First-principles data

| crystal | symmetry | case | theory | remark | result |
|---|---|---|---|---|---|
| rhombohedral N8 Sc3 Ti5 | R-3m | - | MACE-MPA-0 (machine-learned potential) | - | shear modulus (Hill average) 167.9 GPa; Young's modulus (Hill average) 408.6 GPa; elastic constant C11 456.2 GPa; elastic constant C12 123.1 GPa; elastic constant C13 133.8 GPa; elastic constant C33 467.9 GPa |
| rhombohedral Cu1 F6 La1 | R-3 | - | SevenNet-l3i5 (machine-learned potential) | doubtful: it relaxed to a cell whose proportions differ from the given one's by over 8% | shear modulus (Hill average) 16.83 GPa; Young's modulus (Hill average) 32.75 GPa; elastic constant C11 28.61 GPa; elastic constant C12 -11.48 GPa; elastic constant C13 8.98 GPa; elastic constant C33 39.16 GPa |
| monoclinic Ba4 I2 Pt1 Te1 | P2/m | - | MACE-MPA-0 (machine-learned potential) | - | shear modulus (Hill average) 10.05 GPa; Young's modulus (Hill average) 24.69 GPa; Poisson's ratio (Hill average) 0.228; longitudinal speed of sound in a polycrystal 2.293 km/s; transverse speed of sound in a polycrystal 1.361 km/s; elastic Debye temperature 128.0 K |
| monoclinic Ca1 Nb2 O6 | C2/m | - | GGA-PBEsol | - | shear modulus (Hill average) 49.90 GPa; Young's modulus (Hill average) 128.4 GPa; Poisson's ratio (Hill average) 0.287; longitudinal speed of sound in a polycrystal 6.193 km/s; transverse speed of sound in a polycrystal 3.385 km/s |
| triclinic C23H11F5Se2S2 | P-1 | - | rVV10 | - | shear modulus (Hill average) 4.90 GPa; Young's modulus (Hill average) 13.01 GPa; Poisson's ratio (Hill average) 0.329 |
| CdHg3Zn4Te8 | P3m1 | - | GGA-PBEsol | - | shear modulus (Hill average) 17.43 GPa; Young's modulus (Hill average) 46.30 GPa; elastic constant C11 67.84 GPa; elastic constant C12 34.86 GPa; elastic constant C13 29.20 GPa; elastic constant C33 81.54 GPa |
| tetragonal Al5 Fe3 | P4/mmm | - | GGA-PBEsol | - | shear modulus (Hill average) 106.1 GPa; Young's modulus (Hill average) 261.7 GPa; elastic constant C11 283.1 GPa; elastic constant C12 118.2 GPa; elastic constant C13 113.8 GPa; elastic constant C33 222.1 GPa |
| tetragonal Dy1 O1 Sn1 | P4/nmm | - | MACE-MPA-0 (machine-learned potential) | not the ground state | shear modulus (Hill average) 25.18 GPa; Young's modulus (Hill average) 66.73 GPa; elastic constant C11 105.8 GPa; elastic constant C12 40.70 GPa; elastic constant C13 41.95 GPa; elastic constant C33 112.8 GPa |
| monoclinic Br1 Cd2 I11 Pb4 | Pm | using the Sr2Pb4I11Br cell parameters | rVV10 | - | shear modulus (Hill average) 4.76 GPa; Young's modulus (Hill average) 12.53 GPa; Poisson's ratio (Hill average) 0.317 |
| monoclinic Au3 Cu3 Ni2 | P2/m | - | EAM (force field) | - | shear modulus (Hill average) 30.20 GPa; Young's modulus (Hill average) 83.80 GPa; Poisson's ratio (Hill average) 0.388; longitudinal speed of sound in a polycrystal 3.484 km/s; transverse speed of sound in a polycrystal 1.493 km/s; elastic Debye temperature 209.6 K |
| tetragonal ordered Mg0.25Zn0.75Se | P-4m2 | using the CdZn3Se4 cell parameters | BLYP | - | shear modulus (Hill average) 21.86 GPa; Young's modulus (Hill average) 56.16 GPa; elastic constant C11 81.36 GPa; elastic constant C12 15.29 GPa; elastic constant C13 33.44 GPa |
| rhombohedral Mg2 Se1 Sn3 Te4 | R3m | - | PET-MAD-S 1.6 (machine-learned potential) | - | shear modulus (Hill average) 24.53 GPa; Young's modulus (Hill average) 61.84 GPa; elastic constant C11 72.58 GPa; elastic constant C12 26.63 GPa; elastic constant C13 30.14 GPa; elastic constant C33 68.23 GPa |
| NaCl-type NpN | - | - | r²SCAN | doubtful | shear modulus (Hill average) 46.09 GPa; Young's modulus (Hill average) 127.0 GPa; elastic constant C11 307.6 GPa; elastic constant C12 104.9 GPa; elastic constant C44 25.46 GPa; Poisson's ratio (Hill average) 0.377 |
| SrTiIrAl | F-43m | - | LDA | - | shear modulus (Hill average) 18.22 GPa; Young's modulus (Hill average) 52.10 GPa; elastic constant C11 179.7 GPa; elastic constant C12 96.38 GPa; elastic constant C44 9.68 GPa |
| cubic Co7 Ni1 | Fm-3m | - | SevenNet-0 (machine-learned potential) | - | shear modulus (Hill average) 56.90 GPa; Young's modulus (Hill average) 151.5 GPa; elastic constant C11 197.0 GPa; elastic constant C12 126.6 GPa; elastic constant C44 78.53 GPa; Poisson's ratio (Hill average) 0.332 |
| orthorhombic Ba4 Ni1 Pd1 Sr6 | Pmmm | - | MACE-MPA-0 (machine-learned potential) | - | shear modulus (Hill average) 7.88 GPa; Young's modulus (Hill average) 19.99 GPa; Poisson's ratio (Hill average) 0.268; longitudinal speed of sound in a polycrystal 2.675 km/s; transverse speed of sound in a polycrystal 1.507 km/s; elastic Debye temperature 136.0 K |
| orthorhombic Co3 Fe2 Ni1 Pt2 | Amm2 | - | PET-OMat-S (machine-learned potential) | - | shear modulus (Hill average) 59.40 GPa; Young's modulus (Hill average) 161.5 GPa; Poisson's ratio (Hill average) 0.360; longitudinal speed of sound in a polycrystal 4.694 km/s; transverse speed of sound in a polycrystal 2.196 km/s; elastic Debye temperature 317.8 K |
| orthorhombic K1 S4 Sc1 Sn1 | Imma | - | GGA-PBEsol | - | shear modulus (Hill average) 7.50 GPa; Young's modulus (Hill average) 21.44 GPa; Poisson's ratio (Hill average) 0.430; longitudinal speed of sound in a polycrystal 4.441 km/s; transverse speed of sound in a polycrystal 1.559 km/s; elastic Debye temperature 179.3 K |
| orthorhombic Ta1 V6 Zr1 | Amm2 | - | MACE-MPA-0 (machine-learned potential) | - | shear modulus (Hill average) 29.20 GPa; Young's modulus (Hill average) 81.60 GPa; Poisson's ratio (Hill average) 0.397; longitudinal speed of sound in a polycrystal 4.667 km/s; transverse speed of sound in a polycrystal 1.927 km/s; elastic Debye temperature 261.8 K |
| rhombohedral Ge1 Mn1 O3 | R32 | - | rigid-ion Morse (force field) | not the ground state | shear modulus (Hill average) 86.29 GPa; Young's modulus (Hill average) 222.9 GPa; elastic constant C11 288.2 GPa; elastic constant C12 128.7 GPa; elastic constant C13 102.1 GPa; elastic constant C33 363.3 GPa |
| SrPtCu4 | P-6m2 | - | PET-OMat-S (machine-learned potential) | - | shear modulus (Hill average) 39.50 GPa; Young's modulus (Hill average) 104.4 GPa; elastic constant C11 133.4 GPa; elastic constant C12 70.13 GPa; elastic constant C13 74.45 GPa; elastic constant C33 187.1 GPa |
| tetragonal Fe1 Ir2 Pd1 Ti2 Tl2 | P-4m2 | - | PET-OMat-S (machine-learned potential) | - | shear modulus (Hill average) 64.44 GPa; Young's modulus (Hill average) 171.1 GPa; elastic constant C11 210.9 GPa; elastic constant C12 128.5 GPa; elastic constant C13 144.7 GPa; elastic constant C33 239.3 GPa |
| monoclinic Al3 As1 P2 | C2/c | - | PET-MAD-S 1.6 (machine-learned potential) | - | shear modulus (Hill average) 60.47 GPa; Young's modulus (Hill average) 150.1 GPa; highest zone-centre vibration of the computed cell 351.7 cm⁻¹; energy relative to the Immm order -0.135 meV/atom; Poisson's ratio (Hill average) 0.241; longitudinal speed of sound in a polycrystal 7.043 km/s |
| trigonal Cs1 K1 Sb2 Zn2 | P-3m1 | - | PET-OMat-S (machine-learned potential) | - | shear modulus (Hill average) 17.09 GPa; Young's modulus (Hill average) 41.00 GPa; elastic constant C11 70.15 GPa; elastic constant C12 16.95 GPa; elastic constant C13 4.37 GPa; elastic constant C33 32.11 GPa |
| tetragonal ordered Ta0.4Nb0.6 | I4/mmm | using the Ta2Mo3 cell parameters | PET-OMat-S (machine-learned potential) | - | shear modulus (Hill average) 27.81 GPa; Young's modulus (Hill average) 80.53 GPa; elastic constant C11 326.1 GPa; elastic constant C12 224.7 GPa; elastic constant C13 224.1 GPa; elastic constant C33 325.7 GPa |
| Ba3Ag2Sb4 | C2/m | - | PET-MAD-S 1.6 (machine-learned potential) | - | shear modulus (Hill average) 17.78 GPa; Young's modulus (Hill average) 46.32 GPa; Poisson's ratio (Hill average) 0.303; longitudinal speed of sound in a polycrystal 3.193 km/s; transverse speed of sound in a polycrystal 1.698 km/s; elastic Debye temperature 175.5 K |
| triclinic C16H22Br6F2As2Sn | P-1 | - | PET-MAD-S 1.6+D3(BJ) (machine-learned potential) | - | shear modulus (Hill average) 4.23 GPa; Young's modulus (Hill average) 11.04 GPa; Poisson's ratio (Hill average) 0.306 |
| monoclinic As2 In5 N2 Sb1 | Cm | - | PET-MAD-S 1.6 (machine-learned potential) | - | shear modulus (Hill average) 29.91 GPa; Young's modulus (Hill average) 78.81 GPa; Poisson's ratio (Hill average) 0.318; Vickers hardness (empirical estimate) 4.516 GPa; longitudinal speed of sound in a polycrystal 4.236 km/s; transverse speed of sound in a polycrystal 2.190 km/s |
| rhombohedral Cu1 In2 O6 Pt1 | R3 | - | MACE-MPA-0 (machine-learned potential) | - | shear modulus (Hill average) 36.69 GPa; Young's modulus (Hill average) 101.6 GPa; elastic constant C11 232.5 GPa; elastic constant C12 141.1 GPa; elastic constant C13 106.5 GPa; elastic constant C33 170.6 GPa |
| SiNiGe | Pnma | - | PET-OMat-S (machine-learned potential) | - | shear modulus (Hill average) 56.03 GPa; Young's modulus (Hill average) 143.8 GPa; Poisson's ratio (Hill average) 0.283; longitudinal speed of sound in a polycrystal 5.530 km/s; transverse speed of sound in a polycrystal 3.043 km/s; elastic Debye temperature 413.3 K |
| TiNb4Mo | F-43m | - | PET-OMat-S (machine-learned potential) | - | shear modulus (Hill average) 38.71 GPa; Young's modulus (Hill average) 107.8 GPa; elastic constant C11 205.3 GPa; elastic constant C12 149.3 GPa; elastic constant C44 48.12 GPa; Poisson's ratio (Hill average) 0.393 |
| tetragonal Al6 Cu1 Pt1 | P4/mmm | - | PET-OMat-S (machine-learned potential) | - | shear modulus (Hill average) 18.27 GPa; Young's modulus (Hill average) 51.63 GPa; elastic constant C11 141.6 GPa; elastic constant C12 85.49 GPa; elastic constant C13 64.02 GPa; elastic constant C33 178.3 GPa |